Simulation summary

Crystal & Symmetry & Case & Functional & Result & observed \\
\hline
(0 1 0)-oriented monoclinic Ta3O6N surface & #8 & - & band alignment (HSE06, as a correction to r2SCAN+rVV10) & minimum band offset relative to GaAs (HSE06) -0.40 eV; hole barrier height Φh from GaAs (HSE06, most stable facet) 2.32 eV; HSE06 CBO vs. GaAs at the lowest-energy facet -0.40 eV & - \\
(10-17)-oriented rhombohedral InGeTe2 surface & #166 & - & r2SCAN+rVV10 & work function Φ 4.46 eV & - \\
Fe3Co4Ge & Im-3m & (110) surface, slab: large & BEEF-vdW, on RPBE's structures & O adsorption energy (BEEF-vdW) -0.68 eV & - \\
tetragonal Hf5BN4 & #87 & - & r2SCAN meta-GGA & surface energy of the most stable facet and termination in the N-rich limit 1.72 J m⁻² & - \\
La4Ga2O9 cuspidine & - & - & G0W0@r2SCAN (with r2SCAN's spin-orbit coupling added) & theoretical minimum direct band gap (G0W0+SOC) 5.80 eV; theoretical offset of the smallest direct gap above the band gap in G0W0 with SOC 0.00 eV & - \\
(1 1 0)-oriented monoclinic CaYF5 surface & #15 & - & r2SCAN meta-GGA & surface energy per unit area 0.50 J m⁻² & - \\
rhombohedral Zn2InSbO6 & #146 & - & r2SCAN meta-GGA & E_f -1.68 eV per atom & - \\
CdSiP2 & P-4m2 & - & HSE06 hybrid DFT & theoretical Eg (direct) 1.30 eV & CdSiP2 (I-42d): smallest direct gap 2.71 eV (300 K, reflectance spectra) \\